{"compound": "InGaZnO4 in a low-density amorphous state at 4.75 g/cm³", "system": "O atom (bonded to 2 In and 1 Zn at 1.89 to 2.07 Å), defect-free, melt-quenched sample 7", "method": "HSE06 on r²SCAN geometries", "remark": "such values missed their lab check; a learned potential made the glass", "¹⁷O quadrupole coupling constant (C_Q) [MHz]": 5.57}